Calculated properties

* Y2ZnAl intermetallic in No. 225, Zn-site Mg, 1/8 substitution: r2SCAN meta-GGA density of states within about 0.4 eV of the Fermi level 0.565 states/eV per atom
* ordered In1.5Ga0.5Al2N3P in No. 8: DFT (PBEsol) energy of mixing from Ga2Al2N3P and In2Al2N3P in the Cmm2 structure 14.27 meV/atom